Simulation summary

bilayer of a-Al2O3 on top of a-Si3N4, O atom (bonded to 1 Si at 1.66 Å and 1 Al at 1.82 Å with an angle of 129°; 1.1 Å into the amorphous Si3N4 from the interface) in a stack by PBEsol ΔSCF on HSE06 geometries (remark: atoms' shifts narrowly missed their lab check; one small model of the interface; the band offset between the layers probably has the wrong sign) => O 1s XPS peak shift towards higher binding energy from the average position inside the amorphous Al2O3 -1.35 eV, O 1s XPS shift (initial-state part, referenced to the average peak position inside the amorphous Al2O3 film) -0.87 eV, final-state (relaxation) component of the O 1s chemical shift referenced to the mean peak position inside the amorphous Al2O3 -0.48 eV
gas-phase reaction TeI2 + NH3 → TeI(NH2) + HI by ωB97M-V//PBE0-D3(BJ) (remark: not checked against measurements) => heat of reaction at 298 K (ΔH, negative if exothermic) 80.3 kJ mol⁻¹, Gibbs free energy of reaction at 298 K and 1 bar 80 kJ mol⁻¹, Gibbs free energy of reaction at 500 K and 1 bar 79 kJ mol⁻¹, Gibbs free energy of reaction at 700 K and 1 bar 77 kJ mol⁻¹
YAG (YAG) in No. 230, O-site Si (Si(O)) by r2SCAN with HSE06 band edges (remark: an unsure finite-size correction; the host's gap may be too narrow) => (+6/+4) defect level above the top of the valence band 2.17 eV, (+6/+4) defect level below the bottom of the conduction band 4.08 eV, (+4/+2) defect level above the top of the valence band 3.81 eV, (+4/+2) defect level below the bottom of the conduction band 2.45 eV
amorphous HfO2 with 6.7 OH per nm², reaction O-H* + HfCp(NMe2)3 → O-Hf(C5H5)(NMe2)2* + HNMe2 (HfCp(NMe2)3 = (cyclopentadienyl)tris(dimethylamido)hafnium) at a full inhibitor layer of 3-hexyne (bound by hexyne + H* → C6H11*; 2.5 per nm²), less one molecule per cell,, 1.19 nm² cell, gas at 10 Pa by transition-state theory on ωB97M-V//r2SCAN+rVV10 (remark: not checked against measurements; a spectator ligand has slipped on or left its metal; includes a rearrangement of the surface; one patch of a glass that a learned potential made; with estimated vibrations) => log10(r_net / s⁻¹) per site at 150 °C, competing reactions neglected 1.5, log10(r_net / s⁻¹) per site at 250 °C, competing reactions neglected 0.5, log10(r_net / s⁻¹) per site at 350 °C, competing reactions neglected -0.2
the gas-phase reaction [Cd(OiPr)2]2 → 2 Cd(OiPr)2 by r2SCAN-D4//PBE0-D3(BJ) (remark: not checked against measurements) => enthalpy of dissociation at 298 K 148.9 kJ mol⁻¹
AuSb2 in Pa-3, r2SCAN structure by LAK + Boltzmann transport with a constant relaxation time (remark: the same calculation in r2SCAN missed its lab check on Hall coefficients for a constant mean free path) => low-field Hall coefficient R0 at T = 295 K -2.73 ×10⁻¹⁰ m³/C
the gas-phase reaction SiMe3(NHEt) → SiMe3(NH2) + C2H4 by transition-state theory on PBE0-D3(BJ) (remark: not checked against measurements) => log10 of the high-pressure-limit rate constant in s⁻¹ at 200 °C -18.0, log10 of the high-pressure-limit rate constant in s⁻¹ at 300 °C -12.5, log10 of the high-pressure-limit rate constant in s⁻¹ at 400 °C -8.7
α-cristobalite SiO2(101) slab with single (Q3) silanols at a coverage of 4.9 nm⁻², O atom (in C12H15HfO; bonded to H and Hf; accepting 2 H bonds from O) of the adsorbed product of the step O-Hf(MeCp)2(OMe)* + H2O + H2O → O-Hf(MeCp)2(OH)* + MeOH + H2O (earlier: Hf(MeCp)2Me(OMe) binds at O-H and loses Me as CH4), areal coverage of 0.61 per square nanometer by PBEsol ΔSCF on r2SCAN+rVV10 geometries (remark: not checked against measurements; the product may have lower forms) => O 1s core-level shift with respect to O bound to 2 H atoms in gaseous H2O -2.37 eV
low-density amorphous InGaZnO4 (5.53 g/cm³), Zn atom (bonded to 4 O at 1.87 to 2.14 Å), quenched sample no. 6, free of defects by HSE06 on r2SCAN geometries (remark: such values missed their lab check; a learned potential made the glass) => ⁶⁷Zn quadrupole coupling C_Q (eQV_zz/h) 45.4 MHz
a-InGaZnO (In:Ga:Zn = 3:1:2), In atom (bonded to 6 O; to 5 O without the defect; 2.82 Å from the defect) at interstitial H (charge -1; as a hydroxyl; nearest metals Zn at 2.4 Å, Zn at 2.4 Å, Zn at 2.5 Å, In at 2.8 Å and In at 2.9 Å) by r2SCAN meta-GGA (remark: not checked against measurements; a learned potential made the glass; metals trap two of the electrons, and in HSE06 such forms are almost never as stable as charge +1; without the cell's charged background, about 0.2 eV higher per unit of positive charge; with the core hole its sign may differ) => initial-state In 1s core-level binding energy shift relative to the In average in the defect-free film -0.54 eV, initial-state contribution to the In 1s binding energy shift, referenced to the same atom with no defect present -0.23 eV
ditantalum nitride in No. 162, Si diffusion by exchange with a vacancy, Ta-site substitutional–vacancy pair, vacancy also on the Ta site by r2SCAN meta-GGA (remark: not checked against measurements; activation energies built on it missed their lab check) => barrier to long-range 3D migration 3.63 eV, highest transition-state energy among the impurity hops, referenced to the ground-state impurity–vacancy complex 3.63 eV
gaseous ZrHCl2, name: dichlorohydridozirconium by ωB97M-V without VV10//ωB97X-D3(BJ) => μ_tot 0.19 D